Calculated properties

When a ZnCa₂AsN(2 1 1) slab [P4/mmm, #123] is calculated with DFT (r2SCAN), the surface energy γ is 0.91 J m-2.
We ran DFT (r2SCAN) on a chalcopyrite SnBeP₂(1 0 0) slab and found that its surface energy γ is 0.99 J m-2.